Q: What does DFT-PBEsol give for Mg2Cu3Si (space group P63/mmc)?
A: The ρph(300 K) along the most conductive axis is 4.29 uOhm cm, the ratio of the resistivity along the least conductive direction to that along the most conductive is 2.31, the ρph(77 K) from Ziman's resistivity formula is 0.76 uOhm cm, the phonon-limited temperature coefficient of resistivity α (300 K) is 0.389 % per K, the electron mean free time in the Drude model at room temperature is 24.6 fs and the unscreened plasma energy ħω_p calculated with the PBEsol functional is 5.36 eV.

Q: What does DFT-r2SCAN give for Zr2Pd3Cd (space group P4mm, #99)?
A: The ρph(300 K) along the most conductive axis is 26.04 uOhm cm.

Q: What does DFT-r2SCAN give for Sc3Pt2In3 (space group P-62m, #189)?
A: The ρph(300 K) along the most conductive axis is 16.42 uOhm cm.

Q: What does DFT-PBEsol give for ε-titanium monoxide?
A: The ρph(300 K) along the most conductive axis is 23.66 uOhm cm, the ratio of the resistivity along the least conductive direction to that along the most conductive is 1.00, the ρph(77 K) from Ziman's resistivity formula is 1.47 uOhm cm, the phonon-limited temperature coefficient of resistivity α (300 K) is 0.459 % per K, the electron mean free time in the Drude model at room temperature is 48.8 fs and the unscreened plasma energy ħω_p calculated with the PBEsol functional is 2.06 eV.

Task: estimate the DFT-PBEsol result for Sc3InO (space group Pm-3m, #221).
Answer: ρph(300 K) along the most conductive axis 26.14 uOhm cm, ratio of the resistivity along the least conductive direction to that along the most conductive 1.00, ρph(77 K) from Ziman's resistivity formula 2.42 uOhm cm, phonon-limited temperature coefficient of resistivity α (300 K) 0.402 % per K, electron mean free time in the Drude model at room temperature 15.4 fs and unscreened plasma energy ħω_p calculated with the PBEsol functional 3.49 eV

Q: What does DFT-r2SCAN give for ordered Mg1.5Hg0.5Pt (space group P4/mmm, #123)?
A: The ρph(300 K) along the most conductive axis is 5.22 uOhm cm.

Q: What does DFT-r2SCAN give for Sc2AsS (space group I4_1/amd, #141) (spin-orbit: if heavy)?
A: The ρph(300 K) along the most conductive axis is 18.65 uOhm cm, the ratio of the resistivity along the least conductive direction to that along the most conductive is 1.05, the phonon-limited resistivity at 77 K from the Ziman formula (r2SCAN, including any spin-orbit correction) is 2.07 uOhm cm, the d ln ρe-ph/dT at room temperature (r2SCAN, SOC-corrected where applicable) is 0.383 % per K, the Drude relaxation time at room temperature (r2SCAN, with any spin-orbit correction) is 11.1 fs and the bare plasma frequency from the r2SCAN functional, after any correction for spin-orbit effects is 4.83 eV.

Task: estimate the DFT-r2SCAN result for Zr4RhSi (space group P4/mcc, #124).
Answer: ρph(300 K) along the most conductive axis 70.77 uOhm cm

Task: estimate the DFT-PBEsol result for niobium indium carbide MAX phase.
Answer: ρph(300 K) along the most conductive axis 17.07 uOhm cm, ratio of the resistivity along the least conductive direction to that along the most conductive 1.83, ρph(77 K) from Ziman's resistivity formula 2.31 uOhm cm, phonon-limited temperature coefficient of resistivity α (300 K) 0.404 % per K, electron mean free time in the Drude model at room temperature 13.7 fs and unscreened plasma energy ħω_p calculated with the PBEsol functional 4.22 eV

Task: estimate the DFT-PBEsol result for KCa3Pd8 (space group R3m, #160).
Answer: ρph(300 K) along the most conductive axis 18.91 uOhm cm, ratio of the resistivity along the least conductive direction to that along the most conductive 1.14, ρph(77 K) from Ziman's resistivity formula 3.96 uOhm cm, phonon-limited temperature coefficient of resistivity α (300 K) 0.346 % per K, electron mean free time in the Drude model at room temperature 22.9 fs and unscreened plasma energy ħω_p calculated with the PBEsol functional 3.29 eV

Q: What does DFT-r2SCAN give for Sr2Pd2Zn15 (space group R-3m, #166)?
A: The ρph(300 K) along the most conductive axis is 17.18 uOhm cm, the ratio of the resistivity along the least conductive direction to that along the most conductive is 1.94, the ρph(77 K) from Ziman's formula with r2SCAN is 4.81 uOhm cm, the r2SCAN phonon-limited TCR at room temperature is 0.350 % per K, the Drude relaxation time at room temperature (r2SCAN) is 11.3 fs and the unscreened plasma frequency ωp from the r²SCAN functional is 4.14 eV.

Q: What does DFT-r2SCAN give for LaPd5 (space group Cmmm, #65)?
A: The ρph(300 K) along the most conductive axis is 10.71 uOhm cm.

Q: What does DFT-r2SCAN give for ZrNi3Zn9 (space group C2/m, #12)?
A: The ρph(300 K) along the most conductive axis is 24.20 uOhm cm.

Q: What does DFT-PBEsol give for Sc10Tl4O3 (space group I4/mmm)?
A: The ρph(300 K) along the most conductive axis is 52.94 uOhm cm, the ratio of the resistivity along the least conductive direction to that along the most conductive is 2.10, the ρph(77 K) from Ziman's resistivity formula is 7.51 uOhm cm, the phonon-limited temperature coefficient of resistivity α (300 K) is 0.389 % per K, the electron mean free time in the Drude model at room temperature is 14.8 fs and the unscreened plasma energy ħω_p calculated with the PBEsol functional is 2.27 eV.

Q: What does DFT-r2SCAN give for LiCaNi2Ge2 (space group P-3m1)?
A: The ρph(300 K) along the most conductive axis is 10.98 uOhm cm.

Q: What does DFT-r2SCAN give for In2Zr5N3 (space group R-3m)?
A: The ρph(300 K) along the most conductive axis is 60.15 uOhm cm.

Task: estimate the DFT-PBEsol result for K2Cr3Te6 (space group C2/m, #12).
Answer: ρph(300 K) along the most conductive axis 48.09 uOhm cm

Q: What does DFT-PBEsol give for Nb2BC (space group Cmcm, #63)?
A: The ρph(300 K) along the most conductive axis is 21.75 uOhm cm, the ratio of the resistivity along the least conductive direction to that along the most conductive is 1.24, the ρph(77 K) from Ziman's resistivity formula is 2.41 uOhm cm, the phonon-limited temperature coefficient of resistivity α (300 K) is 0.427 % per K, the electron mean free time in the Drude model at room temperature is 9.1 fs and the unscreened plasma energy ħω_p calculated with the PBEsol functional is 4.74 eV.

Q: What does DFT-PBEsol give for Pd8In2As (space group P4/mmm, #123)?
A: The ρph(300 K) along the most conductive axis is 10.37 uOhm cm, the ratio of the resistivity along the least conductive direction to that along the most conductive is 1.59, the ρph(77 K) from Ziman's resistivity formula is 2.18 uOhm cm, the phonon-limited temperature coefficient of resistivity α (300 K) is 0.352 % per K, the electron mean free time in the Drude model at room temperature is 28.6 fs and the unscreened plasma energy ħω_p calculated with the PBEsol functional is 3.80 eV.

Task: estimate the DFT-r2SCAN result for Y3GeS2 (space group P-3m1, #164).
Answer: ρph(300 K) along the most conductive axis 36.81 uOhm cm

Q: What does DFT-PBEsol give for Ti3Nb2Mo (space group P2_1/m, #11)?
A: The ρph(300 K) along the most conductive axis is 48.07 uOhm cm, the ratio of the resistivity along the least conductive direction to that along the most conductive is 1.73, the ρph(77 K) from Ziman's resistivity formula is 10.17 uOhm cm, the phonon-limited temperature coefficient of resistivity α (300 K) is 0.362 % per K, the electron mean free time in the Drude model at room temperature is 5.2 fs and the unscreened plasma energy ħω_p calculated with the PBEsol functional is 3.77 eV.

Task: estimate the DFT-PBEsol result for TaNbC2 (space group R-3m).
Answer: ρph(300 K) along the most conductive axis 16.72 uOhm cm, ratio of the resistivity along the least conductive direction to that along the most conductive 1.11, ρph(77 K) from Ziman's resistivity formula 2.11 uOhm cm, phonon-limited temperature coefficient of resistivity α (300 K) 0.413 % per K, electron mean free time in the Drude model at room temperature 5.4 fs and unscreened plasma energy ħω_p calculated with the PBEsol functional 7.27 eV

Task: estimate the DFT-PBEsol result for Ba2PtIn3 (space group Cm, #8).
Answer: ρph(300 K) along the most conductive axis 47.43 uOhm cm, ratio of the resistivity along the least conductive direction to that along the most conductive 2.33, ρph(77 K) from Ziman's resistivity formula 14.27 uOhm cm, phonon-limited temperature coefficient of resistivity α (300 K) 0.340 % per K, electron mean free time in the Drude model at room temperature 11.5 fs and unscreened plasma energy ħω_p calculated with the PBEsol functional 2.60 eV

Q: What does DFT-PBEsol give for Hf2ZnN (space group P6_3/mmc, #194)?
A: The ρph(300 K) along the most conductive axis is 32.00 uOhm cm, the ratio of the resistivity along the least conductive direction to that along the most conductive is 1.98, the ρph(77 K) from Ziman's resistivity formula is 7.75 uOhm cm, the phonon-limited temperature coefficient of resistivity α (300 K) is 0.358 % per K, the electron mean free time in the Drude model at room temperature is 8.3 fs and the unscreened plasma energy ħω_p calculated with the PBEsol functional is 3.92 eV.

Q: What does DFT-PBEsol give for Mg2Ga (space group P-62c)?
A: The ρph(300 K) along the most conductive axis is 28.36 uOhm cm, the ratio of the resistivity along the least conductive direction to that along the most conductive is 1.11, the ρph(77 K) from Ziman's resistivity formula is 5.94 uOhm cm, the phonon-limited temperature coefficient of resistivity α (300 K) is 0.349 % per K, the electron mean free time in the Drude model at room temperature is 7.8 fs and the unscreened plasma energy ħω_p calculated with the PBEsol functional is 4.61 eV.

Task: estimate the DFT-PBEsol result for CaGaGe (space group P6_3/mmc, #194).
Answer: ρph(300 K) along the most conductive axis 57.37 uOhm cm, ratio of the resistivity along the least conductive direction to that along the most conductive 1.25, ρph(77 K) from Ziman's resistivity formula 10.93 uOhm cm, phonon-limited temperature coefficient of resistivity α (300 K) 0.355 % per K, electron mean free time in the Drude model at room temperature 14.3 fs and unscreened plasma energy ħω_p calculated with the PBEsol functional 2.36 eV

Q: What does DFT-r2SCAN give for Li8Cd3 (space group R-3m)?
A: The ρph(300 K) along the most conductive axis is 19.60 uOhm cm.

Q: What does DFT-r2SCAN give for ordered TiGe0.5Si1.5 (space group Pmmn, #59)?
A: The ρph(300 K) along the most conductive axis is 14.04 uOhm cm.

Task: estimate the DFT-r2SCAN result for Zr6C5 (space group C2/m).
Answer: ρph(300 K) along the most conductive axis 17.58 uOhm cm

Q: What does DFT-r2SCAN give for ZnTi3N2 (space group P6_3/mmc, #194)?
A: The ρph(300 K) along the most conductive axis is 47.68 uOhm cm.

Task: estimate the DFT-r2SCAN result for Ta5N6 (space group P6_3/mcm, #193).
Answer: ρph(300 K) along the most conductive axis 112.57 uOhm cm

Task: estimate the DFT-r2SCAN result for BaCuSi (space group P2_13, #198).
Answer: ρph(300 K) along the most conductive axis 95.93 uOhm cm